{"formula": "AlV₂C", "sg": "R3m, No. 160", "xc": "BLYP", "remark": "doubtful: it includes the strain energy of another functional's geometry", "ΔE (vs. P63/mmc phase) [meV/atom]": 14.27}
{"formula": "SrCl₂", "sg": "P3̄m1, No. 164", "xc": "vdW-DF3-opt1", "ΔE (vs. P63/mmc phase) [meV/atom]": -36.33}
{"formula": "NaCl-type MoN", "xc": "WC", "remark": "doubtful: it includes the strain energy of another functional's geometry", "ΔE (vs. P63/mmc phase) [meV/atom]": 386.0}
{"formula": "NbS₂", "sg": "Pa3̄, No. 205", "xc": "DFT (r2SCAN)", "remark": "doubtful: it includes the strain energy of another functional's geometry", "ΔE (vs. P63/mmc phase) [meV/atom]": 395.6}
{"formula": "LiS", "sg": "Fm3̄m, No. 225", "xc": "PET-OMat-S (machine-learned potential)", "ΔE (vs. P63/mmc phase) [meV/atom]": 431.1}
{"formula": "Zr₂N₂Te", "sg": "Immm, No. 71", "xc": "DFT-LDA", "remark": "doubtful: it includes the strain energy of another functional's geometry", "ΔE (vs. P63/mmc phase) [meV/atom]": 78.94}
{"formula": "InNi₂", "sg": "Cmcm, No. 63", "xc": "WC", "remark": "doubtful: it includes the strain energy of another functional's geometry", "ΔE (vs. P63/mmc phase) [meV/atom]": -22.77}
{"formula": "MgYAu2", "sg": "Amm2", "xc": "WC", "remark": "doubtful: it includes the strain energy of another functional's geometry", "ΔE (vs. P63/mmc phase) [meV/atom]": 91.29}